- C₂H₆N₁₀S₂ in P-1: r²SCAN+D3(BJ) (remark: doubtful: two programs disagree under rVV10) mean electron effective mass 2.83 m_e
- Cs₂YScSe₄ in P-3m1, cell parameters taken from Cs₂YScS₄: rSCAN mean electron effective mass 0.49 m_e